In4Mg5Li6Cl20 in P21/c; HSE; calculated direct band gap 4.37 eV
YPbH in P-6m2; HSE06, intrinsic part, bands filled at 300 K; σSH (HSE06) 282 ħ/e S/cm; collinear spin Hall conductivity from HSE06 with spins parallel to the spin current 247 ħ/e S/cm
hexagonal GeSb2Te4 in R-3m; r2SCAN+D4; calculated direct band gap 0.43 eV
NbBiO4 in C2; r²SCAN; magnetization M 0.00 μ_B/atom
BaAc2Te2Se in Immm; r2SCAN+rVV10, for the best-conducting or the mean polarisation; Epl of the lowest plasmon mode (best-conducting or average polarization) 1.86 eV
inverse perovskite InSc3N; GGA-PBEsol; ρph(300 K) along the most conductive axis 19.55 μΩ-cm; maximum-to-minimum directional resistivity ratio 1.00; resistivity due to phonon scattering at 77 K, calculated with Ziman's formula 1.46 μΩ-cm; relative temperature coefficient of the electron-phonon resistivity, d(ln ρ)/dT, at 300 K 0.43 % per K; τ_Drude(300 K) 28.4 fs; ħω_p (PBEsol) 2.97 eV
In4SrI6 in P4/mnc; r2SCAN+rVV10; magnetization M 0.00 μ_B/atom
Sn3PF3 in R3c; r²SCAN; formation energy per atom -1.35 eV/atom
Ti3NiS6 in R-3; r²SCAN; magnetization M 0.03 μ_B/atom
ZnSeO3 in Pnma; HSE (remark: without LO-TO splitting); maximum zone-center phonon frequency (no LO-TO splitting) 822 1/cm
Zn7Ru4Y3 in Immm; r²SCAN; crystal density 7.66 g/cc; signed distance to the hull of all other phases (positive above) 75 meV/atom; cohesive energy (E_coh) 3.68 eV/atom; N(EF) 0.45 per eV per atom
Mg7Sr2As6 in R-3; r2SCAN+rVV10; magnetization M 0.00 μ_B/atom
CuFe2Ge in P4/mmm; r²SCAN; magnetization M 0.00 μ_B/atom
Li2SnSiS4 in Cm; r2SCAN+rVV10; magnetization M 0.00 μ_B/atom
TiAl2O5 in Cm; r²SCAN; formation energy per atom -3.21 eV/atom; vs experiment: TiAl2O5 (Cmcm): formation enthalpy -2625.5 kJ/mol (298 K)
GaSrSi in P-6m2; r2SCAN, for the best-conducting or the mean polarisation; photon energy at which the imaginary part of the interband dielectric function reaches 1 (highest-conductivity polarization or polarization average) 0.75 eV
PdSe6Br2 in P-1; HSE; calculated direct band gap 1.51 eV
MnKP in P4/nmm; r²SCAN; magnetization M 0.00 μ_B/atom
KBrCl4 in I4/mcm; r2SCAN+rVV10; mean atomic volume 28.8 Å3/atom
ordered Ga0.5Al0.5F2 in P21/m; r2SCAN+D4; formation energy per atom -3.13 eV/atom
AuBI4 in P-42c; r2SCAN+rVV10; crystal density 5.68 g/cc; signed distance to the hull of all other phases (positive above) 60 meV/atom; cohesive energy (E_coh) 2.65 eV/atom
Sr2NaN in P-3m1; r²SCAN; formation energy per atom -0.51 eV/atom
RuLiAs in P4/nmm; GGA-PBEsol; intrinsic resistivity at 300 K 23.0 μΩ-cm
cubic SnCsBr3; HSE; calculated direct band gap 0.68 eV